First-principles data

CdZnGeS4 in I-4, #82; r²SCAN; lowest optical phonon at the zone centre (negative if imaginary): 77.15 cm⁻¹; mean electronic relative permittivity: 5.636; long-wavelength refractive index (mean over directions): 2.374; birefringence (extraordinary less ordinary index): -0.018
BiAlO3 in R-3, #148; r2SCAN+D3(BJ); lowest optical phonon at the zone centre (negative if imaginary): 111.1 cm⁻¹
Zn5S3SeTe in Imm2, #44; PET-MAD-S 1.6 (machine-learned potential); lowest optical phonon at the zone centre (negative if imaginary): 51.85 cm⁻¹
Rb2In2PbSn in P4mm, #99, under +5.4% shear between [001] and [110]; r²SCAN; lowest optical phonon at the zone centre (negative if imaginary): 30.67 cm⁻¹